Relaxed structures from a DFT study of one N2 molecule in amorphous Na2Si2O5

They can include metastable forms, forms that only their symmetry keeps from distorting, and reference structures, such as a clean host or a free molecule. Many lattices were held, and may come from another functional. Learned potentials proposed many of the starting structures, and made any amorphous part.

A cell of the film with one added N2 (2 N, 24 Na, 60 O and 24 Si atoms), relaxed in r2SCAN+rVV10:
110
Lattice="12.013 0.8759 -0.0353 0.8504 10.7735 -0.0115 -0.0292 -0.0181 11.2346" pbc="T T T"
Na 8.349 1.402 -0.011
N 10.131 3.703 -0.004
O 1.24 2.928 0.194
Na 7.92 5.435 0.311
O 11.183 6.916 0.321
O 3.225 8.34 0.341
O 7.606 10.558 0.478
Na 3.023 1.486 0.677
Na 4.496 6.205 0.741
O 5.147 10.112 0.741
O 7.237 3.241 0.919
Si 8.362 9.267 1.099
Na 1.295 7.16 1.213
Si 4.092 9.167 1.462
Si 0.95 3.137 1.73
Si 10.902 6.354 1.875
O 9.543 9.985 1.946
O 4.864 4.026 2.004
O 9.461 5.739 2.038
O 7.477 8.233 1.968
O 12.131 5.329 2.148
O 2.806 5.698 2.115
O 11.997 2.762 2.229
Si 6.297 3.19 2.225
Na 9.12 3.564 2.284
O 4.892 8.047 2.341
O 3.083 10.092 2.345
O 5.785 1.603 2.442
O 2.379 3.074 2.57
Si 3.428 4.401 2.811
O 11.217 7.678 2.774
O 9.988 1.219 2.916
O 1.001 8.636 3.035
Si 6.327 8.305 3.143
Si 9.854 10.753 3.322
Si 11.329 2.001 3.47
O 7.133 3.708 3.504
O 6.316 9.89 3.513
Si 2.177 9.643 3.646
Si 5.996 0.621 3.695
Si 11.862 8.665 3.878
O 8.484 11.312 4.01
Na 8.56 5.832 4.144
O 0.43 0.172 4.189
O 6.573 7.3 4.338
O 10.654 9.752 4.313
O 3.694 4.499 4.392
O 10.595 3.047 4.487
Na 2.71 6.644 4.522
Na 2.728 2.251 4.718
Na 5.847 5.081 4.744
O 3.073 9.037 4.783
O 5.085 1.207 4.874
Na 8.196 2.603 5.214
O 12.535 8.079 5.15
O 10.523 5.612 5.327
Si 11.183 4.208 5.524
O 0.819 3.068 5.607
Na 4.642 8.466 6.448
Na 1.661 8.737 6.417
Si 5.016 1.601 6.457
O 7.54 4.942 6.499
Na 7.366 7.252 6.539
O 6.269 2.64 6.565
Na 12.41 6.623 6.724
O 3.619 2.211 6.809
Na 3.341 4.426 6.796
Na 10.023 9.801 6.762
O 8.915 1.328 6.894
O 2.926 6.786 6.853
O 11.051 3.701 7.107
Si 0.766 2.742 7.322
O 6.15 10.999 7.283
Na 11.079 1.287 7.449
Si 6.815 3.892 7.448
O 8.026 9.108 7.629
O 12.088 9.89 7.779
O 1.038 1.3 7.896
O 1.364 4.045 7.987
Na 9.445 4.975 7.976
O 5.666 7.081 7.998
O 5.489 4.433 8.254
Si 7.255 10.318 8.292
Si 8.575 1.696 8.408
Si 2.757 6.965 8.41
O 7.854 3.243 8.549
Na 3.106 1.082 8.766
O 1.175 6.767 8.875
O 3.072 8.519 8.904
O 7.332 0.724 8.962
Si 5.281 5.918 9.003
Si 12.216 8.993 9.058
O 3.621 5.913 9.327
O 10.788 8.358 9.414
O 9.774 1.628 9.456
Na 7.327 7.699 9.469
O 6.332 9.797 9.584
O 9.184 6.252 9.743
Na 0.11 1.158 10.099
Na 1.468 4.638 10.062
Na 5.939 3.317 10.314
Si 2.533 9.215 10.303
N 10.662 4.172 10.401
O 6.027 5.868 10.413
Si 10.032 7.377 10.441
O 0.923 8.82 10.41
O 4.82 1.442 10.549
O 2.841 10.736 10.451
Si 6.149 10.765 10.902
O 8.942 8.372 11.156

A cell of the film with one added N2 (2 N, 24 Na, 60 O and 24 Si atoms), relaxed in r2SCAN+rVV10:
110
Lattice="12.013 0.8759 -0.0353 0.8504 10.7735 -0.0115 -0.0292 -0.0181 11.2346" pbc="T T T"
Na 9.49 3.967 0.007
Na 7.93 1.425 0.098
O 9.066 8.236 0.075
O 0.936 2.969 0.235
O 3.24 8.35 0.248
N 10.976 11.153 0.338
O 11.383 6.913 0.442
Na 2.946 1.56 0.49
O 7.554 10.33 0.511
Na 4.441 6.28 0.618
Na 7.666 5.804 0.74
O 5.028 10.212 0.713
N 12.016 11.296 0.705
O 7.312 3.445 0.879
Na 1.35 7.162 1.211
Si 8.345 9.107 1.209
Si 4.016 9.203 1.412
Si 0.885 3.123 1.812
O 4.914 3.956 1.939
O 9.596 5.566 1.889
O 2.852 5.63 1.99
Si 10.987 6.292 1.964
O 7.419 8.026 2.011
Si 6.435 3.278 2.219
O 9.391 9.873 2.172
O 4.837 8.096 2.281
O 2.947 10.04 2.299
O 6.107 1.628 2.42
O 11.939 2.799 2.393
O 2.419 3.004 2.445
O 12.254 5.367 2.371
Si 3.471 4.343 2.712
O 11.069 7.606 2.926
O 9.92 1.158 3.093
Si 6.234 8.328 3.141
O 0.908 8.554 3.058
O 6.375 9.939 3.333
O 7.116 3.848 3.545
Si 9.813 10.691 3.489
Si 11.247 1.981 3.582
Si 2.089 9.585 3.633
Si 6.071 0.638 3.683
Na 8.755 5.38 3.994
Si 11.811 8.595 3.971
O 0.373 0.105 4.217
O 8.477 11.25 4.24
O 3.685 4.457 4.302
O 6.315 7.444 4.445
Na 2.666 6.569 4.48
O 10.636 9.69 4.463
Na 2.712 2.228 4.652
O 10.611 2.944 4.726
O 3.024 8.97 4.734
O 5.078 1.196 4.814
Na 5.818 5.15 4.768
Na 8.219 2.627 5.202
O 12.558 8.034 5.214
O 10.549 5.558 5.397
Si 11.224 4.17 5.645
O 0.872 3.079 5.681
Na 4.697 8.225 6.154
Si 5.042 1.649 6.389
O 6.201 2.8 6.443
O 7.565 5.025 6.549
Na 7.448 7.328 6.482
Na 1.645 8.786 6.457
Na 0.456 5.625 6.736
O 3.603 2.147 6.753
Na 3.386 4.375 6.766
O 3.01 6.715 6.79
Na 9.979 9.949 6.78
O 8.928 1.495 7.055
O 11.162 3.762 7.261
O 6.327 11.14 7.283
Si 0.881 2.714 7.381
Si 6.739 3.989 7.421
Na 11.075 1.334 7.49
O 8.088 9.156 7.698
O 11.975 9.902 7.844
O 1.081 1.231 7.877
Na 9.427 4.96 8.023
O 5.726 7.188 7.968
O 1.529 3.967 8.091
O 5.403 4.555 8.19
Si 2.765 6.969 8.323
Si 7.326 10.385 8.337
Si 8.534 1.877 8.55
Na 3.153 0.801 8.601
O 7.639 3.307 8.607
O 1.165 6.721 8.696
O 3.001 8.554 8.778
Si 5.296 6.039 8.967
Si 12.169 8.878 9.02
O 7.451 0.717 9.096
O 3.646 6.045 9.349
O 10.793 8.154 9.447
Na 7.441 7.717 9.453
O 6.299 9.865 9.554
O 9.675 2.122 9.655
O 9.362 5.972 10.024
Na 0.096 1.332 10.064
Na 1.412 4.695 10.134
Si 2.486 9.186 10.219
Na 5.862 3.506 10.367
O 6.065 5.968 10.369
O 0.938 8.622 10.373
O 2.729 10.721 10.373
O 4.982 1.484 10.646
Si 10.144 7.218 10.598
Si 6.148 10.748 10.935

A cell of the film with one added N2 (2 N, 24 Na, 60 O and 24 Si atoms), relaxed in r2SCAN+rVV10:
110
Lattice="12.013 0.8759 -0.0353 0.8504 10.7735 -0.0115 -0.0292 -0.0181 11.2346" pbc="T T T"
Na 9.54 3.963 0.027
O 8.945 8.108 0.096
O 0.907 2.914 0.238
O 3.199 8.396 0.234
Na 8.152 1.326 0.264
O 11.398 6.952 0.43
Na 2.969 1.607 0.486
O 7.541 10.307 0.538
Na 4.44 6.296 0.624
Na 7.706 5.814 0.684
O 5.023 10.253 0.741
O 7.366 3.415 0.905
Na 1.385 7.116 1.167
Si 8.327 9.072 1.217
Si 4.015 9.219 1.395
Si 0.916 3.123 1.809
O 9.632 5.519 1.792
O 4.959 3.977 1.944
Si 11.001 6.273 1.935
O 2.906 5.667 2.048
O 9.469 9.873 2.042
O 7.451 8.031 2.121
Si 6.465 3.267 2.228
O 4.853 8.109 2.24
O 12.311 5.399 2.306
O 2.953 10.032 2.308
O 6.1 1.623 2.419
O 2.466 3.027 2.411
O 12.021 2.812 2.481
Si 3.516 4.352 2.721
O 10.008 1.112 2.893
O 11.007 7.584 2.903
O 0.941 8.467 2.99
Si 6.203 8.337 3.176
O 6.367 9.945 3.383
Si 9.883 10.679 3.372
Si 11.291 1.887 3.556
O 7.135 3.819 3.569
Si 2.104 9.493 3.607
Si 6.114 0.636 3.683
Na 8.704 5.436 3.834
Si 11.819 8.552 3.908
O 8.558 11.244 4.146
O 1.223 10.752 4.195
O 3.717 4.429 4.317
Na 2.685 6.533 4.433
O 10.692 9.707 4.386
O 6.207 7.435 4.469
Na 2.765 2.229 4.623
O 3.024 8.864 4.712
O 10.653 2.684 4.818
Na 5.836 5.107 4.802
O 5.184 1.212 4.852
O 10.634 5.355 4.887
O 12.553 7.969 5.147
Na 8.234 2.659 5.252
Si 11.264 4.081 5.494
O 0.908 2.987 5.642
Na 4.588 8.205 6.201
N 9.596 7.398 6.332
Si 5.063 1.676 6.415
Na 1.589 8.706 6.413
O 6.199 2.849 6.492
Na 7.246 7.371 6.493
O 3.603 2.146 6.728
O 7.558 5.066 6.657
Na 0.723 5.605 6.711
Na 3.427 4.367 6.811
Na 9.893 10.052 6.752
O 2.88 6.695 6.885
N 10.481 7.234 6.982
Na 11.079 1.325 7.214
O 8.911 1.544 7.151
O 11.143 3.905 7.152
O 5.476 0.426 7.362
Si 0.84 2.743 7.359
Si 6.732 4.01 7.503
O 8.038 9.187 7.713
O 11.935 9.903 7.785
O 0.976 1.273 7.913
O 5.624 7.206 7.999
O 1.537 3.975 8.062
Na 9.402 4.851 8.096
O 5.375 4.562 8.253
Si 2.701 6.997 8.426
Si 7.302 10.407 8.39
Na 3.101 0.906 8.6
Si 8.521 1.872 8.661
O 7.621 3.309 8.691
O 2.958 8.595 8.803
O 1.109 6.797 8.879
Si 5.25 6.052 9.014
Si 12.12 9.01 9.069
O 7.447 0.7 9.177
O 3.61 6.072 9.428
Na 7.415 7.728 9.427
O 10.73 8.377 9.585
O 6.275 9.87 9.591
O 9.634 2.088 9.8
O 9.483 5.986 9.949
Na 12.025 2.078 10.066
Na 1.179 4.663 10.105
Si 2.468 9.286 10.225
Na 5.914 3.483 10.415
O 6.069 5.995 10.387
O 0.865 8.902 10.365
O 2.8 10.801 10.378
Si 10.148 7.259 10.599
O 4.985 1.506 10.661
Si 6.147 10.774 10.96

A cell of the film with one added N2 (2 N, 24 Na, 60 O and 24 Si atoms), relaxed in r2SCAN+rVV10:
110
Lattice="12.013 0.8759 -0.0353 0.8504 10.7735 -0.0115 -0.0292 -0.0181 11.2346" pbc="T T T"
O 8.949 7.98 0.106
Na 8.083 1.343 0.193
O 0.692 3.037 0.228
O 3.2 8.379 0.244
Na 4.371 6.194 0.517
O 11.428 6.96 0.498
O 7.608 10.218 0.482
Na 3.099 1.496 0.678
O 5.084 10.155 0.725
Na 7.636 5.803 0.816
O 7.354 3.43 0.903
Na 1.403 7.136 1.187
Si 8.365 8.999 1.212
Si 4.033 9.177 1.411
Si 0.859 3.15 1.793
O 9.623 5.535 1.846
O 4.94 3.996 1.957
Si 10.998 6.284 1.99
O 9.502 9.815 2.029
O 2.891 5.713 2.09
O 7.455 8.003 2.124
Si 6.439 3.261 2.216
O 2.435 3.056 2.336
O 4.85 8.064 2.269
O 2.98 10.033 2.31
O 6.058 1.615 2.374
O 12.046 2.758 2.411
O 12.257 5.369 2.444
Si 3.487 4.375 2.72
O 9.988 1.118 2.881
O 11.011 7.582 2.971
O 0.936 8.499 3.017
Si 6.21 8.322 3.179
O 6.346 9.937 3.35
Si 9.87 10.675 3.344
Si 11.264 1.928 3.52
Si 6.083 0.633 3.643
O 7.113 3.786 3.566
Si 2.098 9.541 3.619
Na 8.77 5.299 3.946
Si 11.814 8.591 3.945
O 8.529 11.239 4.085
O 0.341 0.03 4.208
O 3.673 4.408 4.318
O 10.668 9.732 4.391
Na 2.648 6.555 4.485
O 6.247 7.45 4.49
Na 2.704 2.247 4.619
O 10.569 2.879 4.646
O 3.024 8.933 4.729
O 5.158 1.221 4.81
Na 5.816 5.13 4.772
Na 8.202 2.57 5.22
O 12.537 8.043 5.205
O 10.532 5.49 5.375
Si 11.194 4.089 5.594
O 0.835 2.976 5.653
Na 4.656 8.221 6.188
Si 5.045 1.663 6.382
Na 7.447 7.364 6.441
Na 1.623 8.781 6.438
O 6.219 2.79 6.499
O 7.556 5.037 6.532
O 3.598 2.166 6.71
Na 12.422 6.573 6.733
Na 9.98 9.967 6.729
Na 3.33 4.396 6.784
O 2.88 6.76 6.878
O 8.932 1.481 7.093
O 11.097 3.664 7.203
O 6.282 11.138 7.277
Si 0.813 2.699 7.369
Si 6.761 4.005 7.437
Na 11.074 1.307 7.519
O 8.096 9.194 7.675
O 11.96 9.88 7.809
Na 9.454 5.016 7.865
O 5.772 7.215 7.93
O 1.066 1.257 7.953
O 1.374 4.03 8.024
O 5.424 4.583 8.203
Si 7.307 10.405 8.321
Si 2.72 7.047 8.42
Na 3.158 0.839 8.593
Si 8.533 1.866 8.588
O 7.701 3.345 8.613
O 2.957 8.652 8.812
O 1.145 6.819 8.938
Si 5.34 6.088 8.951
O 7.397 0.749 9.096
Si 12.153 9.033 9.117
O 3.715 6.175 9.365
Na 7.451 7.779 9.423
O 6.291 9.865 9.538
O 10.768 8.401 9.646
O 9.649 2.014 9.739
N 3.21 3.095 9.787
O 9.754 5.925 9.866
Na 0.635 4.685 10
Na 12.072 2.089 10.137
O 6.139 6.005 10.342
Si 2.494 9.315 10.257
Na 6.005 3.469 10.351
O 0.882 8.962 10.393
O 2.85 10.822 10.453
N 3.279 3.887 10.567
Si 10.212 7.232 10.617
O 5.11 1.463 10.752
Si 6.202 10.707 10.949
Na 9.554 3.946 11.195

A cell of the film with one added N2 (2 N, 24 Na, 60 O and 24 Si atoms), relaxed in r2SCAN+rVV10:
110
Lattice="12.013 0.8759 -0.0353 0.8504 10.7735 -0.0115 -0.0292 -0.0181 11.2346" pbc="T T T"
O 8.993 8.279 -0.027
O 3.126 8.283 0.141
Na 7.943 1.458 0.315
O 0.98 3.168 0.327
O 11.289 6.948 0.36
O 4.974 10.006 0.386
O 7.475 10.376 0.395
Na 4.328 6.174 0.528
Na 7.524 5.974 0.824
O 7.22 3.609 0.864
Si 8.35 9.222 1.103
Na 1.329 7.097 1.17
Si 4.016 9.093 1.26
N 3.282 1.502 1.369
O 9.493 5.593 1.823
Si 0.905 3.337 1.901
Si 10.848 6.379 1.886
O 9.45 10.127 1.9
O 7.541 8.175 2.047
O 4.894 4.071 2.093
Si 6.434 3.395 2.25
O 2.937 5.891 2.219
O 4.95 8.11 2.155
O 2.926 9.853 2.18
O 6.207 1.718 2.326
N 3.566 1.199 2.397
O 12.02 2.894 2.367
O 12.126 5.532 2.39
O 2.299 3.396 2.738
O 10.844 7.711 2.829
O 10.011 1.286 2.923
Si 3.502 4.566 2.914
O 0.859 8.506 2.958
Si 6.276 8.435 3.096
O 6.369 10.059 3.284
Si 9.87 10.827 3.298
Si 11.35 2.015 3.534
Si 2.083 9.482 3.532
Si 6.13 0.744 3.603
O 7.184 3.881 3.576
Si 11.713 8.626 3.861
Na 8.935 5.286 4.041
O 0.435 0.062 4.073
O 7.703 0.572 4.118
O 10.626 9.816 4.299
O 6.334 7.562 4.408
O 3.79 4.621 4.492
Na 2.51 6.614 4.542
Na 2.837 2.31 4.703
O 2.97 8.894 4.685
O 5.234 1.396 4.755
O 10.793 2.906 4.772
Na 5.934 5.249 4.808
O 12.376 8.003 5.112
Na 8.321 2.607 5.292
O 10.584 5.385 5.716
O 1.027 3.141 5.847
Si 11.365 4.031 5.843
Na 4.61 8.014 5.997
Si 5.193 1.672 6.366
Na 7.465 7.425 6.442
Na 1.739 9.478 6.494
O 6.367 2.783 6.566
O 7.613 5.083 6.595
Na 0.529 5.649 6.618
Na 10.106 10.065 6.651
O 3.75 2.105 6.783
O 2.878 6.62 6.79
Na 3.437 4.318 6.91
O 6.486 11.057 7.078
O 9.138 1.564 7.224
O 1.274 0.804 7.36
Si 1.096 2.377 7.412
O 11.381 3.51 7.427
Si 6.846 4.031 7.498
O 8.261 9.172 7.672
O 12.027 9.84 7.766
Na 9.557 5.045 7.869
O 5.689 7.204 7.874
Na 3.284 0.273 8.247
Na 11.213 1.273 8.17
O 5.482 4.57 8.241
Si 7.429 10.388 8.237
Si 2.69 6.959 8.31
O 1.789 3.335 8.47
Si 8.592 1.897 8.681
O 7.782 3.386 8.694
O 2.875 8.561 8.738
O 1.11 6.638 8.755
Si 5.292 6.093 8.935
Si 12.116 8.843 8.967
O 7.42 0.774 9.064
O 3.645 6.066 9.296
O 10.716 8.148 9.332
Na 7.422 7.752 9.365
O 6.315 9.867 9.367
O 9.621 2.002 9.934
Na 0.776 4.626 9.95
O 9.33 5.991 9.912
Si 2.334 9.186 10.185
Na 2.624 2.12 10.347
Na 5.866 3.46 10.316
O 6.044 6.103 10.346
O 2.471 10.745 10.278
O 4.893 1.456 10.448
O 0.775 8.645 10.359
Si 10.061 7.255 10.503
Si 6.087 10.73 10.753
Na 11.809 1.971 11.137
Na 9.197 4.076 11.114

A cell of the film with one added N2 (2 N, 24 Na, 60 O and 24 Si atoms), relaxed in r2SCAN+rVV10:
110
Lattice="12.013 0.8759 -0.0353 0.8504 10.7735 -0.0115 -0.0292 -0.0181 11.2346" pbc="T T T"
Na 9.397 3.951 0.144
O 9.12 8.188 0.056
Na 7.655 1.446 0.27
Na 11.452 1.794 0.251
O 0.794 2.948 0.31
O 3.046 8.462 0.294
O 4.74 10.431 0.337
O 11.344 6.718 0.388
O 7.345 10.081 0.362
Na 4.447 6.46 0.72
Na 7.663 5.915 0.834
O 7.34 3.645 0.996
Si 8.349 9.098 1.132
Na 1.365 7 1.278
Si 3.961 9.405 1.287
Si 0.978 3.144 1.873
O 9.376 10.096 1.912
O 9.613 5.543 2.034
Si 11.009 6.252 1.975
O 4.96 8.36 2.049
O 7.553 8.067 2.109
O 6.266 1.67 2.316
O 5.04 4.078 2.3
O 2.991 5.786 2.288
O 2.995 10.164 2.344
Si 6.54 3.349 2.351
O 12.301 5.382 2.425
O 12.088 2.778 2.483
O 2.492 3.137 2.507
O 11.154 7.657 2.798
O 10.057 1.198 2.889
Si 3.534 4.425 2.937
O 1.01 8.565 2.998
Si 6.254 8.443 3.085
O 6.446 10.043 3.333
Si 9.878 10.775 3.293
Si 6.185 0.737 3.617
Si 11.319 1.96 3.621
Si 2.157 9.591 3.641
O 7.285 3.724 3.713
Si 11.857 8.65 3.874
Na 8.948 5.182 4.173
O 8.602 11.323 4.151
O 0.374 0.039 4.284
O 10.657 9.744 4.256
O 6.19 7.511 4.358
O 3.653 4.448 4.541
Na 2.645 6.63 4.524
Na 2.797 2.188 4.642
O 5.23 1.424 4.704
O 10.643 2.88 4.776
Na 5.873 5.123 4.761
O 3.063 8.988 4.77
O 12.505 8.11 5.178
Na 8.319 2.522 5.405
O 0.956 2.925 5.783
O 10.636 5.364 5.751
Si 11.305 3.95 5.859
Na 4.66 8.019 6.016
Si 5.175 1.667 6.325
Na 0.608 5.55 6.511
Na 7.446 7.386 6.454
Na 1.532 9.314 6.511
O 6.276 2.84 6.569
O 7.635 5.081 6.608
Na 10.054 10.026 6.739
O 3.704 1.98 6.754
O 2.969 6.687 6.778
Na 3.442 4.231 6.966
O 6.562 11.049 6.968
O 9.192 1.508 7.292
Si 1.041 2.293 7.394
O 11.332 3.416 7.429
O 1.265 0.729 7.545
Si 6.838 4.05 7.511
O 8.177 9.132 7.762
O 5.718 7.286 7.93
O 11.896 9.722 7.949
Na 4.171 10.727 7.913
Na 9.57 5.017 7.992
Si 7.371 10.404 8.238
O 5.518 4.643 8.29
Si 2.688 6.97 8.296
O 1.721 3.346 8.366
Na 11.251 1.162 8.471
O 1.122 6.496 8.623
Si 8.588 1.864 8.721
O 7.777 3.351 8.667
O 2.738 8.559 8.838
Si 5.31 6.169 8.982
Si 12.041 8.57 8.997
O 7.42 0.73 9.051
O 3.665 6.146 9.3
O 10.699 7.72 9.282
O 6.128 10.068 9.322
Na 7.428 7.819 9.466
O 9.537 1.967 10.032
Na 0.868 4.552 10.001
Na 2.028 1.685 10.078
O 9.195 5.792 10.147
Si 2.077 9.066 10.288
Na 6.112 3.666 10.379
O 6.055 6.196 10.401
O 1.822 10.602 10.388
O 0.685 8.192 10.476
Si 10.06 7.025 10.6
O 5.392 1.611 10.706
N 3.415 3.31 10.818
Si 6.088 10.842 10.796
N 3.78 4.307 11.149

A cell of the film (24 Na, 60 O and 24 Si atoms), relaxed in r2SCAN+rVV10:
108
Lattice="12.013 0.8759 -0.0353 0.8504 10.7735 -0.0115 -0.0292 -0.0181 11.2346" pbc="T T T"
Na 8.338 1.374 -0.022
O 1.056 3.013 0.159
O 3.228 8.347 0.304
Na 7.869 5.481 0.432
O 11.228 6.998 0.471
O 7.595 10.554 0.527
Na 2.961 1.514 0.599
Na 4.501 6.23 0.655
O 5.106 10.151 0.73
O 7.265 3.208 0.887
Si 8.364 9.243 1.092
Na 1.286 7.167 1.217
Si 4.076 9.169 1.44
Si 0.888 3.175 1.721
O 4.881 4.025 1.938
O 7.461 8.141 1.869
O 2.808 5.672 1.992
Si 10.901 6.36 1.989
O 9.507 9.928 2.013
O 9.475 5.697 2.062
O 11.94 2.8 2.241
Si 6.311 3.189 2.189
Na 9.146 3.54 2.247
O 12.157 5.367 2.265
O 4.89 8.049 2.304
O 3.043 10.053 2.333
O 5.777 1.624 2.461
O 2.378 3.054 2.455
Si 3.423 4.39 2.715
O 9.98 1.208 2.88
O 11.131 7.663 2.938
Si 6.342 8.281 3.079
O 0.982 8.578 3.085
Si 9.846 10.759 3.342
O 6.408 9.872 3.401
Si 11.308 1.991 3.473
O 7.146 3.737 3.454
Si 2.159 9.613 3.649
Si 6.01 0.61 3.682
O 7.641 0.581 4.037
Si 11.831 8.671 3.977
O 0.419 0.156 4.161
Na 8.526 5.742 4.179
O 3.658 4.491 4.301
O 6.56 7.314 4.311
O 10.656 9.81 4.373
O 10.574 2.982 4.541
Na 2.622 6.609 4.548
Na 2.719 2.241 4.65
Na 5.813 5.098 4.668
O 3.065 9.03 4.787
O 5.066 1.08 4.887
Na 8.196 2.64 5.206
O 10.585 5.608 5.164
O 12.5 8.134 5.277
Si 11.18 4.209 5.503
O 0.814 3.017 5.592
Na 4.744 8.334 6.255
Si 5.004 1.595 6.438
O 7.491 4.951 6.353
O 6.217 2.683 6.461
Na 7.481 7.223 6.545
Na 1.684 8.803 6.488
Na 3.329 4.423 6.726
Na 10.022 9.85 6.749
O 3.586 2.179 6.76
Na 12.179 6.616 6.802
O 3.044 6.82 6.814
O 8.911 1.364 6.926
O 11.057 3.811 7.118
Si 0.778 2.774 7.307
Si 6.768 3.947 7.337
O 6.202 11.078 7.364
Na 11.067 1.328 7.468
O 8.06 9.139 7.636
O 12.028 9.93 7.846
O 1.004 1.343 7.931
O 1.393 4.078 7.955
O 5.745 7.137 7.992
O 5.443 4.496 8.144
Si 7.298 10.334 8.331
Si 8.536 1.779 8.414
Si 2.805 7.012 8.357
O 7.724 3.266 8.488
Na 3.089 0.985 8.703
O 1.218 6.779 8.769
Na 9.738 4.336 8.866
O 3.043 8.577 8.873
O 7.423 0.706 9.034
Si 5.315 5.956 8.956
Si 12.21 8.939 9.05
O 3.66 5.992 9.318
O 10.841 8.169 9.389
O 9.738 1.976 9.468
Na 7.43 7.664 9.455
O 6.38 9.799 9.617
Na 1.642 4.662 10.034
O 9.254 6.12 9.985
Na 12.08 2.155 10.107
Na 5.954 3.351 10.259
Si 2.487 9.218 10.293
O 6.064 5.831 10.361
O 0.902 8.735 10.428
O 4.832 1.452 10.542
Si 10.088 7.327 10.543
O 2.739 10.75 10.455
Si 6.154 10.778 10.921
O 9.014 8.442 11.116

A cell of the film (24 Na, 60 O and 24 Si atoms), relaxed in r2SCAN+rVV10:
108
Lattice="12.013 0.8759 -0.0353 0.8504 10.7735 -0.0115 -0.0292 -0.0181 11.2346" pbc="T T T"
Na 9.374 3.995 -0.012
O 8.993 8.154 0.076
O 3.151 8.437 0.203
Na 7.855 1.431 0.258
O 0.905 3.012 0.275
O 11.359 6.874 0.428
O 7.452 10.274 0.381
O 4.904 10.321 0.548
Na 4.39 6.319 0.622
Na 7.639 5.911 0.824
O 7.332 3.57 0.907
Si 8.323 9.154 1.144
Na 1.371 7.101 1.174
Si 3.986 9.297 1.331
Si 0.967 3.155 1.85
O 9.598 5.525 1.918
O 9.425 10.067 1.927
O 4.98 4.08 2.042
Si 10.982 6.268 1.961
O 2.899 5.732 2.138
O 7.487 8.141 2.106
O 4.886 8.211 2.151
O 6.175 1.682 2.307
Si 6.481 3.352 2.251
O 2.925 10.062 2.282
O 12.06 2.762 2.388
O 12.255 5.37 2.411
O 2.471 3.103 2.504
Si 3.521 4.417 2.808
O 11.023 7.601 2.9
O 9.987 1.242 2.97
O 0.902 8.536 2.961
Si 6.207 8.439 3.128
O 6.318 10.057 3.315
Si 9.848 10.776 3.321
Si 6.103 0.734 3.6
Si 11.322 1.98 3.58
O 7.19 3.806 3.611
Si 2.089 9.532 3.591
Si 11.789 8.631 3.893
Na 8.938 5.218 4.09
O 8.522 11.302 4.116
O 0.366 0.029 4.214
O 10.611 9.747 4.3
O 3.729 4.482 4.402
O 6.223 7.547 4.43
Na 2.593 6.562 4.506
O 5.191 1.407 4.73
Na 2.786 2.242 4.655
O 10.75 2.954 4.75
O 3.002 8.894 4.696
Na 5.874 5.185 4.777
O 12.495 8.116 5.174
Na 8.271 2.56 5.307
O 10.602 5.42 5.743
O 1.012 3.121 5.842
Si 11.354 4.045 5.844
Na 4.586 8.047 6.079
Si 5.14 1.662 6.348
Na 7.41 7.411 6.478
Na 1.622 9.34 6.46
O 6.288 2.797 6.567
O 7.581 5.076 6.598
Na 0.517 5.673 6.616
Na 10.021 10.005 6.712
O 3.683 2.052 6.757
O 2.891 6.569 6.831
Na 3.387 4.259 6.923
O 6.463 11.05 7.05
O 9.071 1.518 7.214
O 1.2 0.743 7.292
Si 1.07 2.318 7.397
O 11.353 3.488 7.414
Si 6.806 4.029 7.503
O 8.156 9.158 7.774
O 11.955 9.796 7.818
Na 9.536 5 7.917
O 5.671 7.232 7.947
Na 11.151 1.246 8.106
Na 3.175 0.23 8.208
O 5.462 4.587 8.268
Si 2.688 6.933 8.348
Si 7.331 10.408 8.279
O 1.782 3.239 8.475
Si 8.546 1.876 8.675
O 7.757 3.373 8.678
O 1.104 6.619 8.788
O 2.869 8.542 8.754
Si 5.285 6.098 8.985
Si 12.101 8.814 9.026
O 7.359 0.779 9.08
O 3.642 6.076 9.367
O 10.718 8.113 9.443
O 6.16 9.996 9.411
Na 7.386 7.803 9.458
O 9.593 1.962 9.911
Na 0.811 4.549 9.96
O 9.399 5.893 10
Si 2.34 9.215 10.181
O 2.475 10.774 10.206
Na 5.914 3.601 10.407
O 6.061 6.093 10.389
O 0.795 8.645 10.388
Na 2.693 2.068 10.474
O 5.019 1.604 10.595
Si 10.1 7.17 10.598
Si 6.069 10.845 10.836
Na 11.763 1.873 11.052
